Calculated properties

* Ac5SnTe4 (space group I4/m): r²SCAN formation energy -1.65 eV atom⁻¹
* Er3OS2F3 (space group Cc), (010) surface: r²SCAN (remark: 4f levels left out) ionisation energy 6.74 eV